Calculated properties

Compound & System & Theory & Remark & Shortest adsorbate–surface O–Ru distance [Å] \\
\hline
atomic O adsorbed on Ru(0001), with a quarter layer of O in hcp hollows (2×2) & coverage 0.99 per nm² & RPBE & a bond of the surface opens & 1.99 \\